Calculated properties

formula & symmetry & case & method & remark & result & expt. \\
\hline
SnGe3Si4C8 & R3m & - & PBEsol & - & ρ 4.884 g/cm³; average distance from each atom to its closest neighbor 1.914 Å; unit-cell edge length a 6.397 Å; unit-cell edge length c 15.69 Å; avg. distance from Sn to its 4 NNs 2.081 Å; avg. distance from Ge to its 4 NNs 1.971 Å & - \\
gallium phosphide & - & - & HSE06@PBE & - & computed energy band gap 2.25 eV & band gap = 2.3 eV (zincblende, 300 K) \\
aluminum arsenide & - & - & PET-OMat-S+D3(BJ) (machine-learned potential) & - & Hill shear modulus 39.60 GPa; VRH Young's modulus 100.6 GPa; single-crystal elastic constant C11 108.4 GPa; single-crystal elastic constant C12 55.41 GPa; single-crystal elastic constant C44 51.86 GPa; polycrystalline Poisson's ratio ν (Hill average) 0.271 & shear modulus = 44 GPa, Young's modulus = 116 GPa, C11 = 120.5 GPa (cubic, 298 K), C12 = 57.5 GPa (zincblende), C44 = 57.2 GPa (zinc blende, 300 K), Poisson's ratio = 0.27 \\
trigonal TiSi$_2$C$_3$ & P3m1 & Zr$_{Ti}$ (site 1 of 2), 1 in 8 & AM05 & - & computed widest band gap in the vicinity of the Fermi level 0.996 eV; computed energy gap between occupied and unoccupied states 0.996 eV & - \\
Mg2GaAl3O8 & C2/m & Na substituting for Mg, 1 in 4 & PW91 & - & cell spin magnetic moment 1 μB; largest local spin magnetic moment μ$_{spin}$ 0.211 μB & - \\
ordered W$_{0.5}$Mo$_{0.5}$TeSe & - & sheet & PBEsol & - & electronic DOS in a window of about ±0.4 eV centered on the Fermi energy 0.254 states/eV per atom; mixing enthalpy ΔH$_{mix}$ with respect to WMoTe$_4$ and WMoSe$_4$ in the same 2D structure -42.36 meV atom⁻¹ & - \\
L10 PdAu & P4/mmm & - & PBEsol & - & unit-cell edge length a 2.816 Å; unit-cell edge length c 3.963 Å & - \\
trigonal ScInGaN$_3$ & P3m1 & Ga$_{i}$[0], 24-atom cell & PBE & - & max. displacement of host atoms 0.443 Å & - \\
Hf3ZrS5Se3 & Pm & neutral S vacancy (site 2 of 5), 24-atom cell & PW91 & doubtful: the moment doesn't fit the electron count, so bands are partly filled on this k-mesh & cell spin magnetic moment 1.525 μB; largest local spin magnetic moment μ$_{spin}$ 0.218 μB & - \\
HgZn4Te5 & Cm & neutral Zn vacancy (site 4 of 4), 30-atom cell & vdW-DF & doubtful & cell spin magnetic moment 0.218 μB; largest local spin magnetic moment μ$_{spin}$ 0.026 μB & - \\
WMoSi4 & C2/m & - & PET-OMAD-S (machine-learned potential) & without LO-TO splitting & highest optical phonon frequency at Γ 429 cm⁻¹ & - \\
tetragonal ordered Ta$_{0.5}$Nb$_{0.5}$Al$_3$ & P4/mmm & Va$_{Al}$[0] (next to 8 Al and 4 Nb), 32-atom cell, from the pure elements & MACE-MPA-0 (machine-learned potential) & - & ΔE$_f$ 2.19 eV & - \\